Simulation summary

Task: estimate the PBEsol + dilute-defect thermodynamics with r²SCAN vibrations result for Si vacancy in W5Si3 (I4/mcm) (site of multiplicity 8 and symmetry m.2m) (remark: the same calculation in r2SCAN missed its lab check on diffusion in compounds).
Answer: log10 of the equilibrium defect concentration per lattice site at 400 °C in the stoichiometric crystal -13.7, log10 of the equilibrium defect concentration per lattice site at 400 °C with 0.2 at.% excess Si -17.4 and log10 of the equilibrium defect concentration per lattice site at 400 °C with 0.2 at.% excess W -11.9

Task: estimate the PBEsol + dilute-defect thermodynamics with r²SCAN vibrations result for Si on Mo's site in Mo5Si3 (I4/mcm) (site of multiplicity 4 and symmetry -42m) (remark: not checked against measurements).
Answer: log10 of the equilibrium defect concentration per lattice site at 400 °C in the stoichiometric crystal -9.0, log10 of the equilibrium defect concentration per lattice site at 400 °C with 0.2 at.% excess Mo -15.3 and log10 of the equilibrium defect concentration per lattice site at 400 °C with 0.2 at.% excess Si -2.7

Task: estimate the PBEsol + dilute-defect thermodynamics with r²SCAN vibrations result for interstitial Au (Auᵢ) in AlAu (P2₁/m) (Au-Al dumbbell on Al's site, lowest such form found, cell with β = 92°) (remark: not checked against measurements).
Answer: log10 of the equilibrium defect concentration per lattice site at 400 °C in the stoichiometric crystal -11.3, log10 of the equilibrium defect concentration per lattice site at 400 °C with 0.2 at.% excess Al -13.4 and log10 of the equilibrium defect concentration per lattice site at 400 °C with 0.2 at.% excess Au -9.2

Q: What does r²SCAN + dilute-defect thermodynamics with r²SCAN vibrations give for a Ti monovacancy (V_Ti) in TiSi₂ (Cmcm) (remark: this method missed its lab check on diffusion in compounds)?
A: The log10 of the equilibrium defect concentration per lattice site at 400 °C in the stoichiometric crystal is -6.8, the log10 of the equilibrium defect concentration per lattice site at 400 °C with 0.2 at.% excess Si is -2.5 and the log10 of the equilibrium defect concentration per lattice site at 400 °C with 0.2 at.% excess Ti is -15.3.

Task: estimate the RPBE + dilute-defect thermodynamics with r²SCAN vibrations result for a Mo-on-Si antisite defect (Mo_Si) in Mo₃Si (Pm3̄n) (remark: not checked against measurements).
Answer: log10 of the equilibrium defect concentration per lattice site at 400 °C in the stoichiometric crystal -11.0, log10 of the equilibrium defect concentration per lattice site at 400 °C with 0.2 at.% excess Mo -2.7 and log10 of the equilibrium defect concentration per lattice site at 400 °C with 0.2 at.% excess Si -19.4

Q: What does r²SCAN + dilute-defect thermodynamics with r²SCAN vibrations give for Si vacancy in OsSi (Pm-3m) (remark: this method missed its lab check on diffusion in compounds; uses lower magnetic states in which it wasn't relaxed)?
A: The log10 of the equilibrium defect concentration per lattice site at 400 °C in the stoichiometric crystal is -6.5, the log10 of the equilibrium defect concentration per lattice site at 400 °C with 0.2 at.% excess Os is -2.4 and the log10 of the equilibrium defect concentration per lattice site at 400 °C with 0.2 at.% excess Si is -10.6.

Q: What does RPBE + dilute-defect thermodynamics with r²SCAN vibrations give for Al vacancy in Al2Ti (Cmmm) (site of multiplicity 4 and symmetry m2m, with the a axis shorter than b) (remark: the same calculation in r2SCAN missed its lab check on diffusion in compounds)?
A: The log10 of the equilibrium defect concentration per lattice site at 400 °C in the stoichiometric crystal is -15.5, the log10 of the equilibrium defect concentration per lattice site at 400 °C with 0.2 at.% excess Al is -17.2 and the log10 of the equilibrium defect concentration per lattice site at 400 °C with 0.2 at.% excess Ti is -13.8.

Task: estimate the RPBE + dilute-defect thermodynamics with r²SCAN vibrations result for V on Al's site in Al3V (I4/mmm) (site of multiplicity 2 and symmetry 4/mmm, D022 structure) (remark: not checked against measurements).
Answer: log10 of the equilibrium defect concentration per lattice site at 400 °C in the stoichiometric crystal -8.4, log10 of the equilibrium defect concentration per lattice site at 400 °C with 0.2 at.% excess Al -15.9 and log10 of the equilibrium defect concentration per lattice site at 400 °C with 0.2 at.% excess V -2.7

Q: What does RPBE + dilute-defect thermodynamics with r²SCAN vibrations give for Y vacancy in YSi (Cmcm) (remark: the same calculation in r2SCAN missed its lab check on diffusion in compounds)?
A: The log10 of the equilibrium defect concentration per lattice site at 400 °C in the stoichiometric crystal is -13.8, the log10 of the equilibrium defect concentration per lattice site at 400 °C with 0.2 at.% excess Si is -6.7 and the log10 of the equilibrium defect concentration per lattice site at 400 °C with 0.2 at.% excess Y is -25.1.

Task: estimate the PBEsol + dilute-defect thermodynamics with r²SCAN vibrations result for Al_Cu–Cu_i defect pair in AlCu₃ (Pmmn) (lowest such form found, with the a axis shorter than b) (remark: not checked against measurements).
Answer: log10 of the equilibrium defect concentration per lattice site at 400 °C in the stoichiometric crystal -21.5, log10 of the equilibrium defect concentration per lattice site at 400 °C with 0.2 at.% excess Al -21.0 and log10 of the equilibrium defect concentration per lattice site at 400 °C with 0.2 at.% excess Cu -21.9

Q: What does RPBE + dilute-defect thermodynamics with r²SCAN vibrations give for Al_Pt–Pt_i defect pair in AlPt (P2₁3) (lowest such form found) (remark: not checked against measurements)?
A: The log10 of the equilibrium defect concentration per lattice site at 400 °C in the stoichiometric crystal is -27.6, the log10 of the equilibrium defect concentration per lattice site at 400 °C with 0.2 at.% excess Al is -21.9 and the log10 of the equilibrium defect concentration per lattice site at 400 °C with 0.2 at.% excess Pt is -31.4.

Q: What does r²SCAN + dilute-defect thermodynamics with r²SCAN vibrations give for an Al-on-Pd antisite defect (Al_Pd) in AlPd (P2₁3) (remark: not checked against measurements)?
A: The log10 of the equilibrium defect concentration per lattice site at 400 °C in the stoichiometric crystal is -10.9, the log10 of the equilibrium defect concentration per lattice site at 400 °C with 0.2 at.% excess Al is -2.7 and the log10 of the equilibrium defect concentration per lattice site at 400 °C with 0.2 at.% excess Pd is -19.1.